crystal  system  functional  remark  result
rearranged form of amorphous Al2O3 with OH, then modified (added HF: 3.6 per nm²)  recoil ejection of AlF from the surface, kick along the outward normal to the group AlF as a whole with ligands that it shared with its neighbours, which has 5 Al-O and 1 F-Al bonds to the surface and whose Al lies 3.63 Å below the highest atom, 1.11 nm² cell at 0 K, one trajectory after a recoil of 24.94 eV, the departing fragment being the kicked atoms with any ligands that hung on them, less any that have broken away  r2SCAN molecular dynamics  a learned potential made the glass  rise of the departing fragment at a time of 52.89 fs 3.55 Å; rise of the departing fragment at a time of 68.97 fs 4.02 Å; rise of the departing fragment at a time of 90.73 fs 4.50 Å; rise of the departing fragment at a time of 127.37 fs 5.01 Å
fluorinated monoclinic HfO2(001), with 7.6 bridging F per nm², then modified (O replaced by 2 F: 0.9 per nm²)  recoil ejection of HfF3 from the surface, kick along the outward normal to the group HfF3 as a whole with ligands that it shared with its neighbours, which has 4 Hf-O and 3 F-Hf bonds to the surface and whose Hf lies 2.30 Å below the highest atom, 1.06 nm² cell at 0 K, one trajectory after a recoil of 23.94 eV, the departing fragment being the kicked atoms with any ligands that hung on them, less any that have broken away  r2SCAN molecular dynamics  may be off, as the trajectory didn't conserve energy well  rise of the departing fragment at a time of 276.93 fs 6.50 Å